First-principles data

At the DFT (PBEsol) level, rhombohedral TaNb2B6 (R-3m, #166) shows a shear modulus (Hill average) of 223.7 GPa, a Young's modulus (Hill average) of 540.5 GPa, a highest zone-centre vibration of the computed cell of 812.2 cm⁻¹, an energy of mixing from TaB2 and NbB2 in the P6/mmm structure of -3.574 meV/atom, a Poisson's ratio (Hill average) of 0.208 and a longitudinal speed of sound in a polycrystal of 8.317 km/s.
According to DFT-LDA, BAlP2 (P-4m2) has a volume of 15.4 Å³ per atom.